DFT results

Calculations on Sr3Pd2Sn9 (space group #71) with r2SCAN yield a ρλ along the worst axis of 23.1 ×10⁻¹⁶ Ω m². With r2SCAN, we obtain for Pd7AgP2 (space group #139) a ρλ along the worst axis of 15.5 ×10⁻¹⁶ Ω m². Calculations on Ac3CuMn2O9 (space group #164) with r2SCAN+U yield a ρλ along the worst axis of 99.3 ×10⁻¹⁶ Ω m² and a current spin polarization of 100 %. Calculations on ZrIn3 (space group #139) with r2SCAN yield a ρλ along the worst axis of 40.7 ×10⁻¹⁶ Ω m².